Simulation summary

Ni15Al4As [P4/mmm]; DFT (r2SCAN); shear modulus 101 GPa; Young's modulus 260 GPa; Poisson ratio 0.29; density 8.03 g/cm³; hydrostatic bulk modulus 203 GPa; universal anisotropy index 0.79
BaCa3Al8 [P3m1]; DFT (r2SCAN); electrons per atom (filled shells, Ba 5p) 5.9; band centre from the Fermi level (filled shells, Ba 5p) -13.44 eV; electrons per atom (filled shells, Al 3p) 2.5; band centre from the Fermi level (filled shells, Al 3p) -2.72 eV